Computed values

acetylacetone (enol) adsorbed on Si(100)-(2×1), with one F on each dimer atom, undissociated, 0.85 molecules/nm² by r²SCAN+rVV10 => shortest non-bonded adsorbate O to surface Si distance 3.19 Å, maximum adsorption-induced O–H bond length change -0.017 Å, maximum adsorption-induced C–O bond length change 0.015 Å, maximum adsorption-induced C–H bond length change -0.010 Å